| Crystal | Space group | Case | Functional | Remark | E_form [eV] |
|---|---|---|---|---|---|
| WMoSe3Te | P3m1 | neutral molybdenum vacancy (next to 3 Se and 3 Te), 36-atom cell, from the pure elements | SevenNet-l3i5+D3(BJ) (machine-learned potential) | - | 2.6 |
| rock-salt NbC | Fm-3m | neutral nitrogen interstitial, 54-atom cell, C-rich | r2SCAN | doubtful | 3.3 |